compound & symmetry & system & theory & remark & result \\
\hline
a shorted capacitor of polar (Pca21) Hf0.5Zr0.5O2 (001) on W(110) and under Mo(110) & - & 8 cation planes thick, ordered alloy, bcc W and bcc Mo strained to fit the film, abrupt single-domain model, polarization counted from cubic fluorite, at the top electrode & LDA on r2SCAN+rVV10 geometries & the same calculation in r2SCAN+rVV10 missed its lab check; sensitive to the k-mesh; includes any change in the interface's bonding & change in the electron barrier on polarization switching (pointing away from the electrode minus toward it) 0.22 eV \\
gas-phase reaction AlMe2(NSi2H6) → AlMe2 + NSi2H6 & - & NSi2H6: disilylamido & a collision-limit estimate on PBE0-D3(BJ) & not checked against measurements & log10 of an upper bound on the high-pressure rate constant in s⁻¹ (200 °C) -31.4; log10 of an upper bound on the high-pressure rate constant in s⁻¹ (300 °C) -22.6; log10 of an upper bound on the high-pressure rate constant in s⁻¹ (400 °C) -16.4 \\
Si–O bond cleavage in SiF$_3$-OSiH$_3$ (SiO$_2$ cluster model) by HF$_2$⁻ and NH$_4$⁺ in aqueous solution & - & 3 more waters included explicitly, 1 mol dm⁻³ etchant with its components already associated, proceeds associatively & ωB97M-V/SMD//B3LYP-D4 & this method missed its lab check; the change with temperature is unreliable & Gibbs energy barrier at 80 °C (largest rise from the reactants or any minimum reached first) 30.8 kJ/mol; log10 of the Eyring rate per bond in s⁻¹ (80 °C, 1 mol/L of preassociated etchant) 8.3 \\
OH/H-terminated Si(100)-(2×1) (one of each per dimer, all OH on the same side of the dimer row) & - & band of the Hf-O stretch of O bonded to Hf and Si (mixed with the motion of the slab's own bonds; Si-O stretch of O bonded to Hf and Si; one mode per cell) at the reacting site after the step O-H* + HfCl4 → O-HfCl3* + HCl, cell area 1.2 nm² & rev-vdW-DF2 & the product may have lower forms & mean length of the stretching bonds 1.928 Å \\
B(OiPr)3 adsorbed on bare Cu(111) & - & adsorbed as the whole molecule, 0.67 per square nanometre & r2SCAN+rVV10 & - & net Bader charge on the adsorbate -0.09 e; work function change on adsorption -0.72 eV \\
interstitial F in a stack of amorphous HfO2 and amorphous SiO2 between TiN(001) electrodes with 1.7 more O per nm² & - & 1.8 Å from the electrode's outer plane at interface 1 (with the amorphous HfO2), 8.6×10¹³ per cm² & DFT (r2SCAN) & one site in one model & number of Bader electrons that the electrode gains from the defect -0.56; length of the F atom's shortest bond, to Ti 1.97 Å; Bader charge of the F atom -0.78 e \\
ZrO$_2$ in the polar orthorhombic Pca2_1 structure with Gd replacing 3.12% and Sc replacing 3.12% of the cations, charge-balanced by vacancies on 1.56% of the O sites & - & cell and ions relaxed to zero stress, single Zr$_{30}$GdScO$_{63}$ SQS cell, single-domain state, 1 along the long axis, 3 along P measured from the fluorite phase & r2SCAN+rVV10 & not checked against measurements & elastic constant C11 359 GPa; elastic constant C22 375 GPa; elastic constant C33 371 GPa; elastic constant C23 127 GPa; elastic constant C13 112 GPa; elastic constant C12 145 GPa \\
β-silicon nitride & - & Sb dopant on a N site (Sb$_\text{N}$), N site in a shell of 3 Si, mean radius 1.74 Å, charge states +2 and +1 with net moments of 0 μB and 1 μB respectively, the +2 state being metastable & DFT (r2SCAN) & it has rearranged away from the named sites; one charge is never the lowest (negative U); such values missed their lab check & emission width at 0 K (electron capture at charge +2) 0.55 eV \\
Al-O bond breaking by HF$_2$⁻(aq) in Al$_2$O$_3$ modeled as an AlF$_2$(H$_2$O)-OAl(OH)$_2$(H$_2$O) cluster & - & 1 M etchant, 3 more waters treated explicitly, bond from the metal to the incoming group forms first & LC-ωPBE-D3(BJ)/SMD//B3LYP-D4 & this method missed its lab check; the metal has fewer neighbors than in many solids, so may react far more easily than its film; the metal may hold too few waters; ωB97M-V's barriers on metals are below measured ones; forms with a further bridge, which can be much lower, were left out & Gibbs energy barrier at 25 °C (largest rise from the reactants or any minimum reached first) 31.0 kJ/mol; log10 of the Eyring rate per bond in s⁻¹ (25 °C, 1 mol/L of etchant) 7.4 \\
pair of neutral F and Mg atoms in vacuum & - & lowest state identified, atoms colliding head-on, vs. initial relative kinetic energy & scalar-relativistic r2SCAN & not checked against measurements & distance of closest approach (at 1000 eV) 0.315 Å; distance of closest approach (at 3000 eV) 0.1839 Å \\
non-crystalline SiOₓ of composition x = 1.5 (Si$_{44}$O$_{66}$ cell) & - & reaction Si-Si + H2O → Si-OH + H-Si of one molecule with one Si-Si bond, one typical bond, r = 2.33 Å, attacked Si with CN_O = 3 and CN_Si = 1, leaving Si with CN_O = 1 and CN_Si = 3, leaving-atom angles to the bond 104°/108°/114° & r2SCAN+rVV10 & this method missed its lab check on reaction energies; the glass is a bond-switching model & free energy of reaction (each gas at 1 bar, 25 °C) -0.12 eV; free energy of reaction (each gas at 1 bar, 400 °C) 0.52 eV; free energy of reaction (each gas at 1 bar, 900 °C) 1.33 eV \\
amorphous form of Ga$_2$O$_3$ & - & Ga atom (bonded to 5 O; 2.88 Å from the defect) at an O vacancy holding one H (charge +1; as H on metal; the missing O was bonded to 3 Ga; nearest metals Ga at 1.8 Å, Ga at 2.0 Å, Ga at 2.9 Å, Ga at 3.0 Å and Ga at 3.4 Å) & DFT (r2SCAN) & not checked against measurements; a learned potential made the glass; without the cell's charged background, about 0.2 eV higher per unit of positive charge; with the core hole its sign may differ & initial-state Ga 1s binding-energy shift (relative to its element's mean in the defect-free film) 0.27 eV; initial-state Ga 1s binding-energy shift (relative to the same atom without the defect) 0.29 eV \\
amorphous mixed oxide of indium, gallium and zinc in the atomic proportions 2:1:1 & - & O atom (bonded to 4 In; 2.78 Å from the defect) at interstitial H (charge +1; as a hydroxyl; nearest metals Zn at 2.5 Å, In at 2.7 Å, In at 2.8 Å, In at 3.2 Å and In at 3.2 Å) & DFT (r2SCAN) & such values missed their lab check; a learned potential made the glass & quadrupole coupling C_Q of ¹⁷O -2.17 MHz; field-gradient asymmetry η 0.55 \\
gaseous dmae & - & name: 2-dimethylaminoethoxyl radical & PBE0-D3(BJ)//ωB97X-D3(BJ) & not checked against measurements & vertical ionization energy 8.09 eV; adiabatic ionization energy (the cation is rearranged) 5.05 eV; vertical electron affinity 1.32 eV; anion vertical detachment energy 1.85 eV \\
amorphous mixed oxide of indium, gallium and zinc in the atomic proportions 1:3:6 & - & O atom (bonded to 2 In and 1 Zn; 2.70 Å from the defect) at interstitial H (charge -1; as H on metal; nearest metals Zn at 1.7 Å, In at 1.8 Å, In at 2.7 Å, Zn at 3.3 Å and In at 3.4 Å) & LAK on r2SCAN geometries & such values missed their lab check; a learned potential made the glass; usually not the lowest form at this charge & quadrupole coupling C_Q of ¹⁷O 3.45 MHz \\
gas-phase reaction Al(CH3CH(CH2)CH3)2(acac) → AlH(CH3CH(CH2)CH3)(acac) + CH3C(CH2)CH3 & - & acac: acetylacetonate & PBE0-D3(BJ) & - & magnitude of the transition state's imaginary frequency 600 cm-1; C-H distance in the transition state (breaking bond) 1.598 Å; Al-C distance in the transition state (breaking bond) 2.202 Å; Al-H distance in the transition state (forming bond) 1.687 Å \\
fcc platinum & - & Mg–vacancy complex (Mg$_\text{Pt}$–v$_\text{Pt}$), in the most stable geometry along its diffusion pathway & RPBE & a rival form or path lies close; the same calculation in PBEsol missed its lab check & relaxation volume -7.1 Å³ \\
bare W(110) & - & reaction Ru(tmm)(CO)3 → C7H5O3Ru* + H* (by C-H scission; Ru(tmm)(CO)3 = tricarbonyl(trimethylenemethane)ruthenium) at a full inhibitor layer of acetic acid (bound by AcOH → C2H3O2* + ½ H2; 7.4 per nm²), 1.48 nm² cell & rev-vdW-DF2//r2SCAN+rVV10 & not checked against measurements; from a constrained structure, not a true saddle; the inhibitors move aside, over an unknown barrier & transition-state energy (relative to the separated reactants) 5.08 eV; activation barrier (from the adsorbed state) 5.39 eV; shift of the transition-state energy by the inhibitor (inhibited less uninhibited surface, each at its best site) 10.08 eV \\
B2 TiRh & Pm-3m & r2SCAN structure & PBEsol + Boltzmann transport with a constant mean free path & the same calculation in r2SCAN missed its lab check; the lattice has imaginary phonons at 295 K in one or more functionals & apparent carrier density from the size of the mean Hall coefficient at 295 K 5.94 ×10²² cm⁻³; Hall mobility at 295 K per nm of mean free path 1.97 cm²/(V s) \\
gaseous SiH2FSiF3 & - & - & ωB97X-D3(BJ) & - & dipole moment 1.84 D \\
ordered In$_{0.75}$Al$_{0.25}$As & No. 215 & Si interstitial defect (Si$_\text{i}$), chemically ordered alloy, elemental reservoirs (Δμ$_i$ = 0 for all species) & r2SCAN+rVV10 with HSE06 band edges & a lower state may be missing; not checked against measurements & formation energy with Fermi level in mid gap 2.74 eV; most stable charge with Fermi level in mid gap 2 e \\
the gas-phase reaction PtF6 → PtF5 + F & - & - & a collision-limit estimate on r2SCAN-D4//PBE0-D3(BJ) & not checked against measurements; the functionals disagree widely; spin-orbit coupling is treated only roughly & log10 of an upper bound on the high-pressure rate constant in s⁻¹ (200 °C) -11.2; log10 of an upper bound on the high-pressure rate constant in s⁻¹ (300 °C) -6.0; log10 of an upper bound on the high-pressure rate constant in s⁻¹ (400 °C) -2.4 \\
amorphous mixed oxide of indium, gallium and zinc in the atomic proportions 4:2:3 & - & Zn atom (bonded to 3 O; to 4 O without the defect; 2.56 Å from the defect) at an O vacancy holding two H (charge +2; as one H on metal and a hydroxyl; the missing O was bonded to 3 In and 1 Zn; nearest metals In at 2.0 Å, Zn at 2.1 Å, In at 2.3 Å, In at 2.7 Å and Ga at 3.1 Å) & LAK on r2SCAN geometries & such values missed their lab check; a learned potential made the glass & quadrupole coupling C_Q of ⁶⁷Zn 51.4 MHz \\
GaN(0001), with OH on three in four of the top Ga atoms and H2O on the rest & - & reaction O-H* + Hf(NMe2)4 → O-Hf(NMe2)3* + HNMe2 (first ligand exchange), 1.05 nm² surface cell & transition-state theory on r2SCAN+rVV10 & this method missed its lab check on barriers; a barrierless path may exist; a lower path may exist; the polar slab has an unscreened field & log10 of the rate constant of crossing the barrier in s⁻¹ (from the adsorbed state, 100 °C) 8.8; log10 of the rate constant of crossing the barrier in s⁻¹ (from the adsorbed state, 200 °C) 9.6; log10 of the rate constant of crossing the barrier in s⁻¹ (from the adsorbed state, 300 °C) 10.2; log10 of the rate constant of crossing the barrier in s⁻¹ (from the adsorbed state, 400 °C) 10.6 \\
gaseous CrH2 & - & name: chromium dihydride & ωB97X-D3(BJ) & - & Cr-H distance (center to ligand) 1.650 Å; H-Cr-H angle 113 degrees \\
Rh(PF$_3$) adsorbed on the Rh(111) surface & - & - & r2SCAN+rVV10//rev-vdW-DF2 & the same calculation in rev-vdW-DF2 missed its lab check; some starts fell apart, so it may be short-lived; the slab's lower magnetic state isn't used & formation energy (against Rh(s), HF(g), PH3(g) and H2(g)) -1.91 eV \\
amorphous SiO2 with 4.1 OH per nm² & - & O atom (in O2S; bonded to S) of reacted SO2 (inserted into a surface Si-O bond), coverage 0.69 per nm² & PBEsol ΔSCF on r2SCAN+rVV10 geometries & not checked against measurements; one small patch, and a learned potential made the glass; the surface is metastable, as it has a lower form; other products may be lower & core-level O 1s binding-energy shift (relative to O bonded to S in gaseous SO2) -1.72 eV \\
molybdenum monocarbide & No. 187 & Ru dissolved, Δμ$_i$ ≤ 0 and vacancy E$_f$ ≥ 0 as the only bounds on the rich limits, no limits from other compounds & RPBE on r2SCAN geometries & not checked against measurements & equilibrium activation energy of diffusion as an interstitial, from its most stable site (Mo-rich) 8.81 eV; equilibrium activation energy of diffusion as an interstitial, from its most stable site (C-rich) 9.17 eV \\
bare WC(0001), ending in W & - & tetrakis(dimethylamido)hafnium adsorbed, A = 0.88 nm², P = 10 Pa & transition-state theory on optB88-vdW//r2SCAN+rVV10 & not checked against measurements & log10 of the equilibrium fractional coverage by the intact molecule, ignoring reactions (250 °C) 0.0 \\
gaseous FeOCl2⁻ & - & sextet, anion of: dichlorooxoiron & r2SCAN-D4//ωB97X-D3(BJ) & the quartet is spin-contaminated, so the true gap may differ much & electronic energy of the quartet relative to the sextet 0.50 eV \\
indium-doped wurtzite AlN (16.7% of cation sites) with dopants only in alternate basal planes & - & variable-cell relaxation to zero stress, Al$_{40}$In$_8$N$_{48}$ supercell & DFT-LDA & the same calculation in r2SCAN+rVV10 missed its lab check & optical permittivity perpendicular to c 4.87; optical permittivity along c 5.11 \\
gas-phase dissociation CF3OCF=CF2⁻ → CF2CFO⁻ + CF3 & - & parent molecule: perfluoro(methyl vinyl ether) & ωB97M-V//ωB97X-D3(BJ) & not checked against measurements & dissociation energy at 0 K 0.68 eV \\